At the r2SCAN level, barium monoferrite (BaFe2S4) shows a field gradient Vzz (Ba) of 7.66 ×10²¹ V/m², a field gradient's asymmetry (Ba) of 0.00, a quadrupole coupling size (Ba) of 43.7 MHz, a highest NQR line (Ba) of 21.8 MHz, a field gradient Vzz (Fe) of -2.46 ×10²¹ V/m² and a field gradient's asymmetry (Fe) of 0.00. At the HSE06 level, C38H32O4Si4 (space group P-1) shows a theoretical band gap of 3.5 eV. According to r2SCAN, Ba6Au3Br2 (space group C2/m) has a states at the Fermi level per eV per atom of its element (Ba 5d) of 0.69, a states at the Fermi level per eV per atom of its element (Au 5d) of 0.014 and a states at the Fermi level per eV per atom of its element (Br 4p) of 0.037. At the r2SCAN level, AgAu5Al2 (space group Immm) shows an absorption of a small sphere in water (400 to 700 nm) of 20 μm²/μm³ and an absorption of a small sphere in water (700 to 1350 nm) of 2.9 μm²/μm³. According to r2SCAN, InVO4 (space group C2/m) has a density of 4.86 g/cm³. In the lab, InVO4 (phase not stated) shows a density of 4.61 g/cm³ (crystalline phase). At the r2SCAN level, TaGa3 (space group Imm2) shows a unscreened plasma energy of free electrons of 6.54 eV, a least unscreened plasma energy over polarisations of 5.80 eV, a lowest plasmon of 15.30 eV, a sunlight absorbed by an opaque piece of 40 %, a daylight through a 10 nm film of 18 % and a width of hyperbolic range of 0.00 eV. At the r2SCAN+rVV10 level, Rb2SrSn2S4 (space group C2/m) shows an energy above hull of 36 meV/atom, a cohesive energy of 3.81 eV/atom, a density of 3.89 g/cm³ and a formation energy with spin-orbit coupling of -1.267 eV/atom. At the r2SCAN level, Cu2Cr3NbS8 (space group P2221) (remark: metallic, and in good metals electrons carry most of the heat) shows a bulk over shear modulus of 2.33, a longitudinal sound speed of 5.84 km/s, a transverse sound speed of 3.05 km/s, a mean sound speed of 3.42 km/s, a Debye temperature of 391 K and a minimum lattice thermal conductivity of 0.98 W/(m K).